Computed values

Formula & Case & Functional & Result \\
\hline
diamond(111) surface whose top C atoms each carry one H & ordered monolayer of the alkyne C20H38 (C-H* + R-C≡CH → C-CH=CHR*, R = octadecyl), 5.21 molecules per nm², 2 per cell & rev-vdW-DF2 & tail gauche bond count 0 per cell; average number of bonds formed with the substrate 1 per molecule; mean bond length from the molecule's C to the surface's C 1.53 Å \\
clean tantalum (110) surface & ordered monolayer of the thiol C11H24S (R-SH → RS* + ½ H2, R = undecyl), 4.35 molecules per nm², 1 per cell & rev-vdW-DF2 & tail gauche bond count 0 per cell; average number of bonds formed with the substrate 4 per molecule; average S–Ta bond length (molecule–surface) 2.59 Å \\